{"formula": "amorphous oxide of Ga and Zn in the atomic ratio 5:1", "case": "metal atom (of those within 4 Å) whose 1s level changes most at interstitial H (charge +1)", "xc": "HSE06 on r²SCAN geometries", "remark": "such values missed their lab check; a learned potential made the glass; some sites include a lasting rearrangement of the glass", "arithmetic mean of the unsigned ⁶⁷Zn quadrupole couplings C_Q (eQV_zz/h) at 4 such zinc sites [MHz]": 30.8, "⁶⁷Zn NMR quadrupolar coupling magnitude abs(C_Q), lowest of 4 Zn sites [MHz]": 13.8, "greatest magnitude of C_Q = e²qQ/h for ⁶⁷Zn among 4 sites where the species is Zn [MHz]": 46.2, "1σ dispersion in the magnitude of C_Q (e²qQ/h) for ⁶⁷Zn over 4 zinc sites [MHz]": 16.8, "mean absolute ⁷¹Ga NQCC (C_Q) across 4 sites where that atom is Ga [MHz]": 16.5, "minimum absolute ⁷¹Ga quadrupolar coupling constant C_Q among 4 sites where that atom is Ga [MHz]": 10.3}
{"formula": "low-density non-crystalline InGaZnO4 (mass density 5.53 g/cm³)", "case": "metal with a share of the trapped electrons at an O vacancy (charge 0)", "xc": "HSE06 on r²SCAN geometries", "remark": "such values missed their lab check; a learned potential made the glass; some sites may ionize in a larger cell", "arithmetic mean of the unsigned ⁶⁷Zn quadrupole couplings C_Q (eQV_zz/h) at 11 such zinc sites [MHz]": 32.0, "⁶⁷Zn NMR quadrupolar coupling magnitude abs(C_Q), lowest of 11 Zn sites [MHz]": 8.1, "greatest magnitude of C_Q = e²qQ/h for ⁶⁷Zn among 11 sites where the species is Zn [MHz]": 48.3, "1σ dispersion in the magnitude of C_Q (e²qQ/h) for ⁶⁷Zn over 11 zinc sites [MHz]": 14.6, "size of the quadrupole coupling C_Q of ⁶⁷Zn (mean over the 5 sites where it's bonded to 2 O) [MHz]": 43.0, "size of the quadrupole coupling C_Q of ⁶⁷Zn (mean over the 6 sites where it's bonded to 3 O) [MHz]": 22.7}